DFT results

Crystal  Space group  Case  Method  Resistivity at 300 K [μΩ cm]
Ag3Ga  P-6m2, no. 187  at the lattice parameters of AuAg3  DFT (r2SCAN)  7
AlB4Mo  P6/mmm, no. 191  -  DFT (PBEsol)  24
Al4CuPtY2  Amm2, no. 38  at the lattice parameters of Sc2PtCuAl4  DFT (PBEsol)  23
Ca4CuZn  P4/mmm, no. 123  at the lattice parameters of Ca4AuZn  DFT (r2SCAN)  21